Relaxed structures from a DFT study of a Si vacancy near the interface of HfO2/SiO2 on Si(110)

They can include metastable forms and reference structures, such as a clean host or a free molecule. Learned potentials proposed many of the starting structures, and made any amorphous part.

A periodic cell (H4Hf34O130Si121, charge -2), relaxed in HSE06:
289
Lattice="10.8885 0 0 0 11.549 0 -0.6497 0.8591 35.8661" pbc="T T T"
Si 2.394 5.839 0.253
Si 8.051 5.979 0.338
Si 6.806 7.989 0.336
Si 2.61 9.826 0.345
Si 1.184 7.902 0.395
Si 2.662 2.098 0.509
Si 6.866 3.908 0.461
Si 8.046 10.031 0.52
Si 6.592 0.344 0.631
Si 1.142 3.888 0.588
Si 8.242 1.99 0.77
Si 1.375 0.176 0.951
Si 3.945 5.956 2.112
Si 5.338 7.879 2.199
Si 5.366 4.064 2.291
Si 9.364 5.962 2.296
Si 10.68 7.93 2.316
Si 3.928 9.755 2.274
Si 5.177 0.195 2.427
Si 3.955 2.189 2.421
Si 9.556 10.021 2.41
Si 10.666 4.013 2.47
Si 9.678 1.907 2.634
Si 0.704 0.246 3.371
Si 2.362 9.952 4.045
Si 2.359 2.02 4.133
Si 2.575 5.991 4.115
Si 6.651 0.167 4.244
Si 7.989 2.113 4.249
Si 6.663 4.058 4.228
Si 8.003 5.978 4.21
Si 1.204 7.908 4.176
Si 6.625 7.878 4.162
Si 8.002 9.783 4.162
Si 1.231 4.077 4.276
Si 10.687 0.194 5.78
Si 3.816 2.092 6.023
Si 5.2 7.929 6.03
Si 3.804 9.853 5.987
Si 5.213 0.191 6.093
Si 5.209 4.018 6.075
Si 3.899 5.976 6.07
Si 9.359 5.982 6.118
Si 10.715 7.906 6.097
Si 9.332 9.828 6.094
Si 9.342 2.104 6.159
Si 10.701 4.048 6.169
Si 1.145 0.188 7.775
Si 6.576 0.198 8.009
Si 2.519 2.102 7.982
Si 6.578 4.031 7.997
Si 2.538 5.958 8.024
Si 7.922 5.981 7.976
Si 1.194 7.903 8.008
Si 6.55 7.907 7.961
Si 2.528 9.838 7.971
Si 7.936 9.812 8.003
Si 7.954 2.121 8.062
Si 1.178 4.036 8.089
Si 10.671 11.726 9.705
Si 9.355 5.989 9.844
Si 3.835 2.121 9.945
Si 5.253 4.015 9.945
Si 5.199 7.889 9.895
Si 10.702 7.91 9.907
Si 3.853 9.83 9.949
Si 9.315 9.821 9.906
Si 5.221 11.747 9.925
Si 9.363 2.106 9.959
Si 10.678 4.064 10.01
Si 3.873 5.928 9.986
Si 1.072 11.73 11.639
Si 6.804 4.006 11.746
Si 8.037 5.986 11.742
Si 6.659 7.877 11.727
Si 2.332 2.16 11.795
Si 1.194 7.859 11.821
Si 6.617 11.76 11.803
Si 8.063 2.043 11.926
Si 2.505 5.934 11.946
Si 2.467 9.84 11.892
Si 7.992 9.823 11.869
Si 0.988 4.063 12.07
Si 5.334 4.082 13.484
Si 5.108 0.413 13.563
Si 3.792 2.328 13.558
Si 5.346 8.001 13.631
Si -0.176 11.703 13.61
Si 9.236 5.981 13.744
Si -0.131 7.777 13.723
Si 4.037 9.903 13.673
Si 4.034 5.991 13.759
Si 9.435 9.684 13.766
Si 9.181 1.887 14.047
Si 10.405 3.98 14.091
O 1.172 11.855 14.616
H 5.824 0.624 14.825
H 8.263 6.192 14.855
O 6.29 8.355 14.943
O 3.259 2.769 15.102
O 5.603 3.941 15.163
O 0.756 7.804 15.153
O 8.701 9.353 15.226
O 3.485 5.467 15.268
O 3.784 9.675 15.312
O 8.235 1.46 15.377
O 0.186 4.21 15.628
Si 4.082 4.02 15.802
Si 7.236 9.233 15.893
O 6.825 10.789 16.144
Si 1.215 11.535 16.179
O 0.379 10.162 16.357
Si 0.859 8.628 16.519
Si 7.613 0.588 16.605
Si 3.388 9.886 16.834
O 2.659 11.334 16.871
O 0.513 1.152 16.994
Si -0.167 4.481 17.161
O 2.35 8.671 17.153
O 7.169 8.482 17.321
O 4.031 3.908 17.405
O 9.366 5.359 17.36
O 6.548 1.435 17.522
O 8.784 11.667 17.636
O -0.104 8.043 17.656
O 10.415 3.155 18.033
O 1.017 5.247 17.967
O 4.461 9.891 18.055
Si 0.489 1.924 18.381
Si 8.628 5.75 18.713
O 7.039 5.889 18.658
O 1.938 2.319 19.007
Si 6.529 1.819 19.097
Hf 6.854 7.95 19.146
O 8.969 7.328 19.162
Si 10.469 8.007 19.212
O 7.305 3.189 19.348
Hf 3.656 3.715 19.317
Hf 9.133 11.148 19.476
O -0.086 1.008 19.63
Si 1.23 5.536 19.563
Si 4.211 9.494 19.623
O 5.024 2.065 19.75
O 4.779 7.925 19.677
O 2.815 5.553 19.791
O 7.719 9.641 19.847
O 7.285 0.638 19.964
O 0.58 6.984 19.951
O 10.372 9.439 19.963
O 8.983 4.999 20.104
O 2.733 9.801 20.146
O 0.56 4.382 20.473
O 5.01 4.798 20.507
Hf 6.985 4.566 20.735
O 5.236 10.176 20.67
O 6.696 6.73 21.026
Hf 1.617 1.471 21.073
O 3.009 2.948 21.125
Hf 4.508 6.659 21.43
O 9.038 11.297 21.528
Hf 6.915 10.771 21.561
O 3.179 12.034 21.794
Hf 10.099 4.685 21.929
Hf 4.598 2.105 21.978
O 3.101 7.976 22.038
O 0.726 11.2 22
O 6.393 3.074 22.078
O 9.555 7.456 22.116
Hf 9.995 9.445 22.227
Hf 2.499 10.003 22.153
O 8.078 5.041 22.54
O 7.782 9.213 22.551
O 5.678 12.008 22.636
O 9.469 2.899 22.708
O 1.035 2.147 22.845
O 3.417 5.59 22.808
Hf 7.738 7.14 22.818
O 0.537 5.563 22.99
O 0.956 8.79 22.953
O 5.614 7.414 23.12
Hf 10.152 0.885 23.264
Hf 1.796 6.988 23.465
O 3.773 2.894 23.726
Hf 7.592 2.929 23.766
O 3.813 10.03 23.771
O 8.266 1.017 23.927
O 9.772 10.486 23.896
O 5.992 4.702 24.469
Hf 4.026 4.844 24.546
Hf 4.894 8.501 24.649
Hf 5.013 11.686 24.603
O 6.316 10.125 24.663
O 6.075 1.887 24.827
Hf 1.935 2.284 24.766
O 8.343 6.768 24.773
O 3.347 7.124 24.844
O 0.226 1.132 25.034
O 3.176 0.783 25.288
O 2.109 4.268 25.286
O 0.702 6.794 25.38
Hf 8.31 10.531 25.47
O 7.969 3.542 25.662
Hf 7.166 5.465 26.033
O 5.874 7.096 26.025
Hf 9.826 7.344 26.148
O 9.758 9.232 26.054
O 8.933 12.018 26.518
O 4.519 9.237 26.622
O 3.911 5.415 26.67
O 5.306 11.815 26.669
Hf 6.473 2.359 26.779
Hf 1.775 5.667 26.832
O 1.628 2.044 26.92
O 7.385 9.832 27.116
Hf -0.058 12.073 27.104
O 4.446 2.564 27.251
O 8.616 6.134 27.336
O 6.249 4.295 27.425
O 1.766 10.837 27.405
Hf 3.288 0.806 27.456
Hf 4.467 7.338 27.493
O 0.18 4.669 27.605
O 2.458 7.537 27.628
O -0.104 7.423 28.003
Hf 5.73 10.198 27.953
Hf 1.133 9.047 28.316
O -0.393 1.773 28.52
Hf 4.435 4.188 28.479
O 2.496 4.545 28.494
O 6.915 1.701 28.554
O -0.424 10.503 28.602
Hf 1.071 3.05 28.766
Hf 9.792 5.668 29.015
O 5.345 8.503 28.965
O 4.327 11.445 29.041
O 4.914 6.07 29.062
O 2.666 1.827 29.3
O 8.31 4.572 29.741
O 8.103 11.322 29.689
Si 7.367 1.176 30.004
Si 9.56 10.678 29.955
O 1.776 8.948 30.102
O 0.239 4.368 30.166
O 4.708 3.301 30.368
O 9.247 9.2 30.409
O 9.719 6.762 30.642
Hf 4.144 1.146 30.653
O 8.378 2.176 30.741
Hf 5.363 7.221 30.693
O 6.066 0.903 30.907
O 7.228 7.58 31.039
Si 8.222 3.744 31.122
O -0.499 11.511 31.052
Si 8.789 7.919 31.257
O 4.01 8.414 31.415
Si 2.416 8.501 31.547
O 0.461 2.336 31.647
Si 0.103 3.922 31.747
O 4.85 5.588 31.742
Si 5.228 4.042 31.784
O 6.831 3.944 31.893
O 1.825 7.058 31.956
O 9.44 4.12 32.134
O 3.376 11.757 32.172
Si -0.152 0.95 32.279
O 1.168 4.673 32.681
O 2 9.561 32.667
O 8.987 8.309 32.8
O 4.516 3.069 32.875
O 9.486 1.233 33.23
Si 1.314 6.21 33.235
Si 2.359 11.037 33.222
O 0.99 11.877 33.2
O -0.181 6.604 33.64
Si 9.605 7.663 34.137
Si 4.48 3.001 34.533
O 2.279 6.434 34.517
Si 9.077 1.138 34.8
O 2.807 10.896 34.763
O 8.456 6.867 34.924
O 2.927 3.019 34.972
O 5.285 4.329 35.004
O -0.562 8.816 34.996
H 5.298 8.887 34.974
O 8.215 11.325 34.988
O 5.183 1.641 35.053
O 8.273 2.501 35.14
H -0.405 4.596 35.273
O -0.551 1.093 35.78

A periodic cell (H8Hf68O260Si243, charge +2), relaxed in HSE06:
579
Lattice="10.8885 11.549 0 -10.8885 11.549 0 -0.6497 0.8591 35.8661" pbc="T T T"
Si 2.337 5.836 0.196
Si -8.16 9.644 0.173
Si 2.528 9.836 0.243
Si -8.358 13.667 0.195
Si 2.403 17.326 0.188
Si -2.827 5.942 0.339
Si 6.598 7.839 0.268
Si -4.178 7.906 0.268
Si 1.127 7.899 0.34
Si 7.741 9.918 0.324
Si -3.01 10 0.304
Si -2.895 17.48 0.338
Si 1.176 19.372 0.281
Si -4.142 15.463 0.361
Si 1.015 3.894 0.482
Si -4.431 11.894 0.476
Si -2.807 13.547 0.515
Si 2.621 13.648 0.485
Si 1.103 15.424 0.532
Si 6.891 15.416 0.51
Si 1.229 11.752 0.556
Si 6.492 11.881 0.614
Si 8.244 13.422 0.801
Si 3.843 5.911 2.099
Si 3.918 17.466 2.093
Si 5.221 7.849 2.196
Si -5.603 7.862 2.186
Si -7.025 9.764 2.227
Si 3.83 9.762 2.239
Si -7.108 13.642 2.24
Si -5.647 15.542 2.212
Si -1.544 5.905 2.319
Si -0.197 7.881 2.306
Si -1.597 9.823 2.252
Si -5.761 11.735 2.347
Si 5.351 15.571 2.317
Si -1.608 17.49 2.312
Si -0.144 19.415 2.268
Si -1.835 21.048 2.267
Si -0.138 11.687 2.445
Si 5.126 11.708 2.444
Si -1.483 13.608 2.416
Si 3.909 13.698 2.419
Si -0.213 15.568 2.433
Si -0.198 3.937 2.466
Si -1.186 1.795 2.696
Si -8.577 9.933 4.035
Si -10.075 11.948 3.999
Si 2.542 5.997 4.13
Si 2.559 17.527 4.105
Si -2.907 5.968 4.225
Si 6.547 7.827 4.153
Si -4.305 7.868 4.157
Si 1.141 7.893 4.229
Si -2.944 9.794 4.185
Si 2.521 9.785 4.216
Si -4.312 11.715 4.206
Si -2.954 13.639 4.239
Si -8.463 13.694 4.17
Si -4.319 15.561 4.174
Si 6.665 15.578 4.248
Si -2.949 17.49 4.222
Si 1.148 19.443 4.208
Si 1.177 4.106 4.316
Si 7.921 9.784 4.27
Si 1.204 11.724 4.313
Si 6.592 11.725 4.269
Si 8.006 13.614 4.313
Si 2.499 13.696 4.286
Si 1.164 15.632 4.305
Si -5.724 7.929 6.032
Si -7.119 9.873 6.002
Si 3.868 5.965 6.092
Si 5.229 7.884 6.11
Si -1.589 9.803 6.129
Si 3.886 9.804 6.138
Si -5.685 11.738 6.101
Si 10.625 11.761 6.084
Si -7.052 13.647 6.079
Si -5.684 15.577 6.089
Si 5.259 15.59 6.136
Si -1.59 17.503 6.142
Si 3.879 17.513 6.078
Si -0.21 19.414 6.136
Si -0.217 4.056 6.223
Si -1.575 5.979 6.154
Si -0.204 7.889 6.157
Si -0.22 11.728 6.157
Si 5.231 11.735 6.17
Si -1.578 13.661 6.164
Si 3.891 13.677 6.169
Si -0.216 15.594 6.212
Si -1.569 21.339 6.162
Si -1.598 2.132 6.265
Si -9.721 11.738 7.95
Si -2.981 6.001 8.028
Si -4.377 7.913 7.984
Si 6.564 7.877 8.031
Si -8.372 9.819 8.007
Si -2.979 9.806 8.04
Si -4.329 11.742 8.028
Si 1.175 11.735 8.024
Si -8.376 13.673 8.025
Si -4.324 15.575 8.023
Si -2.966 17.508 8.035
Si 2.534 17.497 8.049
Si 1.181 19.434 8.036
Si 1.161 4.048 8.132
Si 2.53 5.963 8.064
Si 1.178 7.9 8.06
Si 2.533 9.816 8.07
Si 7.92 9.801 8.068
Si 6.58 11.747 8.084
Si -2.952 13.664 8.084
Si 2.526 13.669 8.08
Si 1.16 15.586 8.132
Si 6.575 15.608 8.078
Si 7.925 13.686 8.162
Si 10.645 11.728 9.812
Si -1.54 6.004 9.888
Si -5.702 7.885 9.93
Si 5.197 7.88 9.949
Si -5.681 11.747 9.945
Si -0.247 11.72 9.856
Si -1.527 17.529 9.889
Si -0.19 19.452 9.942
Si -1.529 2.122 10.03
Si 3.867 5.926 10.024
Si -0.194 7.915 9.96
Si -7.04 9.822 9.984
Si -1.597 9.811 9.953
Si 3.859 9.819 10.032
Si 5.213 11.745 9.989
Si -7.054 13.678 9.981
Si -1.544 13.66 9.996
Si 3.841 13.68 10.029
Si -5.639 15.567 9.974
Si 5.245 15.578 10.011
Si 3.857 17.479 10.024
Si -1.577 21.359 9.96
Si -0.218 4.079 10.059
Si -0.214 15.606 10.058
Si -9.813 11.729 11.703
Si 1.068 11.724 11.741
Si -2.852 5.999 11.787
Si -4.239 7.876 11.757
Si 6.664 7.874 11.764
Si -4.281 11.761 11.823
Si -8.571 13.716 11.816
Si -4.086 15.562 11.77
Si 6.809 15.571 11.792
Si -2.85 17.536 11.779
Si 1.19 7.859 11.866
Si -8.423 9.836 11.926
Si -2.911 9.821 11.916
Si 7.992 9.822 11.921
Si 6.625 11.764 11.853
Si 2.315 13.709 11.853
Si 1.189 19.408 11.851
Si 2.499 5.937 11.98
Si 2.463 9.835 11.96
Si -2.84 13.597 11.961
Si 8.058 13.605 11.983
Si 2.49 17.483 11.978
Si 0.981 4.071 12.111
Si 0.977 15.611 12.115
Si -5.565 15.643 13.498
Si 5.326 15.647 13.513
Si -5.793 11.972 13.579
Si 5.104 11.975 13.6
Si -7.101 13.887 13.57
Si 3.793 13.888 13.594
Si -5.552 8.003 13.662
Si 5.346 8.007 13.663
Si -6.845 9.91 13.711
Si 4.05 9.913 13.724
Si -0.184 11.709 13.687
Si -0.172 23.269 13.664
Si -1.657 5.991 13.792
Si 4.035 6.004 13.788
Si -0.129 7.779 13.774
Si -1.45 9.685 13.818
Si -1.66 17.536 13.784
Si 4.026 17.551 13.788
Si -0.13 19.324 13.76
Si -1.433 21.241 13.816
Si -1.707 1.899 14.1
Si -0.488 3.991 14.14
Si -1.719 13.442 14.094
Si -0.498 15.535 14.137
O -9.695 11.889 14.626
O 1.177 11.865 14.654
H -5.05 12.202 14.819
H -2.65 6.197 14.882
O -4.583 8.344 14.942
O 6.321 8.355 14.934
H 5.82 12.207 14.855
H -2.654 17.753 14.872
O -7.641 14.332 15.094
O 3.259 14.331 15.12
O 0.781 7.804 15.172
O -5.295 15.49 15.16
O 5.596 15.507 15.176
O 0.783 19.33 15.157
O -2.175 20.896 15.249
O 3.481 5.469 15.275
O -2.187 9.326 15.252
O -7.094 9.674 15.332
O 3.816 9.68 15.346
O 3.472 17.02 15.277
O -2.681 13.014 15.384
O 8.22 13.02 15.389
O 0.208 4.231 15.64
O 0.203 15.77 15.635
Si -6.812 15.57 15.822
Si 4.079 15.581 15.836
Si -3.658 9.226 15.923
Si 7.242 9.238 15.918
O -4.07 10.788 16.109
O 6.826 10.797 16.116
Si -9.659 11.537 16.193
Si 1.22 11.534 16.223
O 0.407 21.7 16.297
O 0.393 10.152 16.361
Si 0.875 20.17 16.526
Si 0.879 8.622 16.553
Si -3.289 12.125 16.624
Si 7.606 12.135 16.628
Si -7.491 9.888 16.864
Si 3.406 9.896 16.872
O -8.217 11.338 16.877
O 2.671 11.339 16.889
O -10.393 12.682 17
O 0.499 12.698 17.013
Si -0.15 4.493 17.185
O 2.375 8.672 17.166
Si -0.15 16.049 17.178
O 2.361 20.217 17.16
O -3.732 8.482 17.338
O 7.165 8.484 17.326
O -1.506 16.927 17.345
O -1.505 5.37 17.36
O -6.863 15.45 17.409
O 4.034 15.471 17.423
O -4.362 12.964 17.522
O 6.537 12.981 17.527
O -2.109 11.646 17.626
O 8.785 11.655 17.629
O -0.114 19.612 17.644
O -0.085 8.031 17.674
O -0.467 3.152 18.02
O 1.04 5.25 17.979
O -0.468 14.718 18.029
O 1.041 16.815 17.963
O -6.414 9.895 18.069
O 4.488 9.911 18.074
Si 0.483 1.917 18.387
Si 0.484 13.484 18.398
O -3.846 17.44 18.628
Si -2.249 5.749 18.72
O -3.837 5.886 18.659
Si -2.259 17.304 18.7
O -8.951 13.847 18.998
O 1.937 13.873 19.009
Si -4.367 13.357 19.101
Si 6.527 13.368 19.108
O -1.909 7.326 19.169
Hf -4.027 7.94 19.179
Si -0.412 8.005 19.234
O -1.916 18.879 19.153
Hf -4.038 19.49 19.161
Si -0.424 19.566 19.206
O -3.591 14.729 19.326
Hf -7.24 15.259 19.333
Hf 3.656 15.281 19.346
O 7.315 14.731 19.35
Hf -1.754 11.144 19.484
Hf 9.12 11.147 19.487
O -0.1 1.008 19.632
Si 1.242 5.54 19.582
Si -6.666 9.489 19.64
Si 4.216 9.496 19.638
O -0.097 12.568 19.636
Si 1.246 17.113 19.565
O -6.102 7.919 19.677
O 4.775 7.925 19.663
O -5.874 13.604 19.747
O 2.828 5.565 19.807
O 7.708 9.64 19.845
O 5.022 13.621 19.753
O 2.831 17.127 19.799
O -3.159 9.632 19.865
O 0.598 18.563 19.936
O 0.588 6.983 19.971
O -0.506 9.445 19.965
O -3.605 12.178 19.96
O 7.274 12.179 19.965
O -0.524 20.997 19.955
O -1.887 4.986 20.101
O -8.149 9.797 20.146
O 2.73 9.809 20.128
O -1.907 16.542 20.084
O 0.578 4.366 20.466
O 0.567 15.963 20.463
O -5.876 16.329 20.495
O 5.023 16.342 20.517
Hf -3.886 4.558 20.743
O -5.641 10.161 20.687
O 5.226 10.16 20.706
Hf -3.899 16.103 20.718
O -4.176 6.73 21.029
O -4.194 18.268 20.997
Hf -9.275 13.003 21.066
Hf 1.627 13.015 21.068
O -7.888 14.488 21.12
O 3.009 14.507 21.129
Hf 4.491 6.647 21.401
Hf 4.515 18.206 21.431
O -1.844 11.299 21.526
O 9.032 11.291 21.534
Hf -3.963 10.767 21.577
Hf 6.914 10.763 21.574
O -7.714 12.027 21.801
O 3.194 12.039 21.787
Hf -0.777 4.631 21.929
Hf -0.787 16.253 21.92
O 3.101 7.977 22.023
O -10.168 11.191 21.999
O 0.736 11.212 21.99
Hf -6.29 13.644 21.962
Hf 4.609 13.658 21.964
O 3.114 19.524 22.05
O -1.327 7.483 22.121
Hf 2.503 10.008 22.139
O -4.493 14.611 22.057
O 6.408 14.622 22.087
O -1.334 18.978 22.082
Hf -0.883 9.457 22.236
Hf -8.396 9.995 22.153
Hf -0.895 20.971 22.215
O -2.781 5.039 22.529
O -2.816 16.585 22.528
O -3.103 20.742 22.533
O -3.1 9.223 22.589
O -5.217 12.005 22.627
O 5.696 12.027 22.638
O -1.441 2.856 22.715
O -1.415 14.458 22.691
O 1.013 2.152 22.824
O 3.402 5.587 22.784
Hf -3.13 7.132 22.823
O 1.041 13.708 22.828
O 3.424 17.133 22.797
Hf -3.153 18.68 22.794
O 0.951 20.322 22.94
O 0.523 5.557 22.979
O 0.966 8.802 22.95
O 0.541 17.11 22.996
O -5.264 7.394 23.125
O 5.61 7.398 23.084
Hf -0.732 12.448 23.244
Hf 10.145 12.41 23.258
Hf 1.788 6.989 23.441
Hf 1.803 18.529 23.461
O 3.827 10.043 23.743
O -7.121 14.444 23.707
O 3.795 14.443 23.718
Hf -3.291 14.475 23.735
O -7.088 10.021 23.774
Hf 7.59 14.45 23.788
O -1.092 10.512 23.901
O -2.63 12.561 23.89
O -1.125 21.999 23.893
O 8.267 12.522 23.966
O -4.896 16.257 24.446
O 6.018 16.23 24.471
Hf -6.864 16.383 24.507
Hf 4.051 16.39 24.526
Hf -5.996 8.492 24.634
Hf 4.897 8.503 24.593
O 6.331 10.131 24.649
Hf -5.9 11.683 24.575
Hf 5.018 11.687 24.582
O -4.594 10.126 24.657
Hf -8.972 13.842 24.726
Hf 1.946 13.845 24.73
O -2.543 6.717 24.776
O 3.342 7.133 24.825
O -4.813 13.428 24.813
O -2.534 18.364 24.756
O 6.089 13.432 24.866
O 3.352 18.644 24.855
O -10.668 12.667 25.026
O 0.23 12.708 25.016
O 2.1 4.274 25.264
O -7.735 12.345 25.258
O 3.179 12.34 25.271
O 2.131 15.828 25.261
O 0.691 6.801 25.361
Hf -2.597 10.536 25.427
O 0.699 18.37 25.381
Hf 8.325 10.562 25.464
O -2.914 15.098 25.632
O -2.9 3.519 25.681
Hf -3.724 5.438 26.038
O -5 7.087 26.026
O -1.187 9.201 26.005
Hf -3.708 17.03 25.988
O -5.007 18.653 25.986
Hf -1.08 7.328 26.131
Hf -1.06 18.95 26.129
O -1.066 20.855 26.117
O -1.961 12.019 26.479
O 8.924 12.046 26.543
O 3.906 5.424 26.628
O -6.374 9.219 26.608
O 4.515 9.248 26.561
O -5.64 11.8 26.643
O 5.292 11.813 26.648
Hf -4.404 13.926 26.736
O 3.95 16.943 26.668
Hf 1.77 5.688 26.785
Hf 6.527 13.863 26.814
Hf 1.796 17.215 26.79
O -9.275 13.607 26.889
O 1.651 13.612 26.888
Hf -0.066 12.075 27.049
O 7.404 9.85 27.123
O -3.517 9.864 27.109
Hf -10.954 12.07 27.1
O -6.443 14.126 27.207
O 4.495 14.08 27.309
O -2.26 17.707 27.302
O -2.285 6.136 27.357
Hf 4.457 7.356 27.423
O -9.121 10.847 27.359
O 1.759 10.843 27.379
Hf -7.609 12.372 27.403
Hf 3.283 12.358 27.42
O -4.624 15.857 27.386
Hf -6.412 7.335 27.477
O 6.292 15.8 27.462
O 0.164 4.685 27.59
O 2.449 7.553 27.579
O 0.189 16.235 27.571
O 2.463 19.072 27.6
Hf -5.176 10.216 27.918
Hf 5.717 10.213 27.887
O -0.11 7.423 27.999
O -0.119 18.997 28.004
Hf 1.15 20.596 28.241
Hf 1.144 9.049 28.268
Hf -6.459 15.778 28.386
O 2.487 4.597 28.47
O -0.467 10.454 28.499
O -3.999 13.18 28.493
O -0.382 13.316 28.478
Hf 4.446 15.748 28.454
O 2.503 16.103 28.472
O -0.359 1.753 28.555
O 6.999 13.068 28.554
Hf 1.078 3.08 28.681
Hf 1.083 14.6 28.698
O -0.352 22.071 28.682
O 5.282 8.538 28.912
Hf -1.096 5.682 28.988
O -5.603 8.539 28.98
O 4.321 11.437 29.021
O -6.574 11.48 29.029
Hf -1.082 17.239 28.953
O -5.947 17.649 28.999
O 4.928 17.635 29.069
O -8.216 13.432 29.276
O 2.666 13.383 29.288
O -2.791 11.301 29.701
O -2.587 16.173 29.704
O -2.572 4.59 29.752
Si -1.326 10.652 29.866
O 8.298 11.325 29.961
Si -3.519 12.721 29.951
O 1.822 20.495 30.029
O 1.808 8.976 30.061
Si 7.428 12.681 30.054
O 0.238 15.902 30.124
Si -1.123 22.251 30.097
O 0.239 4.296 30.185
O -6.128 14.887 30.27
O -1.607 9.195 30.414
O 4.727 14.854 30.371
Hf 5.415 7.286 30.584
Hf 4.16 12.692 30.588
Hf -6.729 12.761 30.568
O -2.491 13.752 30.622
O -1.156 18.303 30.626
O -1.168 6.744 30.665
Hf -5.555 7.274 30.67
O -1.328 20.803 30.692
O 8.378 13.754 30.785
O -3.606 19.313 30.835
O -0.403 11.497 30.884
O 6.085 12.433 30.911
O -4.815 12.499 30.887
O -3.678 7.597 31
Si -2.65 15.303 31.049
Si -2.672 3.776 31.129
Si -2.114 7.913 31.219
Si -2.056 19.479 31.224
O -0.165 23.071 31.166
O 4.052 8.423 31.396
O -6.91 8.45 31.503
Si 2.46 8.53 31.485
Si 2.382 20.095 31.491
O 0.466 13.878 31.655
Si 0.102 15.46 31.688
Si -5.607 15.639 31.657
O -5.944 17.188 31.67
O 4.834 17.173 31.737
Si 0.101 3.959 31.77
Si 5.23 15.634 31.756
O 0.541 2.389 31.924
O 1.847 7.098 31.929
O -4.025 15.469 31.866
O 6.831 15.535 31.919
O 1.754 18.688 31.971
Si -0.18 12.462 32.139
O -1.444 15.653 32.099
O -1.451 4.126 32.168
O 3.346 11.83 32.16
O -7.581 11.881 32.154
Si -10.955 12.536 32.379
O 1.861 21.232 32.542
O 2.04 9.563 32.64
O 1.168 16.227 32.633
O 1.148 4.745 32.703
O -6.381 14.67 32.736
O -1.97 8.294 32.789
O -2.064 19.673 32.835
O -1.575 12.655 32.932
O 4.515 14.695 32.894
Si 2.322 11.064 33.145
O 0.902 11.824 33.141
Si 1.325 6.279 33.199
Si -8.424 11.014 33.179
O 9.467 12.634 33.216
Si 1.305 17.747 33.188
O -9.813 12.004 33.598
O -0.145 6.694 33.688
O -0.171 18.106 33.708
Si -1.331 7.681 34.109
Si -1.332 19.12 34.124
Si -6.462 14.658 34.356
O 2.286 6.466 34.512
Si -1.933 12.684 34.495
Si 4.47 14.593 34.511
O 2.293 17.944 34.482
O -7.845 10.654 34.652
O 2.763 10.925 34.719
Si 8.937 12.524 34.726
O -8.012 14.794 34.782
O -2.441 6.84 34.931
H -5.706 8.675 34.931
H 5.074 8.692 34.924
O 8.013 11.209 34.883
O -2.728 11.316 34.879
O -2.769 14.015 34.916
O -5.661 15.972 34.863
O -0.69 8.85 35.032
O -5.905 13.257 34.971
O 2.932 14.637 35.009
O -2.413 18.334 35.023
O -0.629 20.33 34.964
O 5.128 13.207 35.058
O 5.332 15.855 35.063
O 8.276 13.917 35.181
H -0.639 4.665 35.255
O -0.535 12.796 35.258
H -0.475 16.094 35.253
Si -9.955 12.406 35.439
O -0.655 23.853 35.691
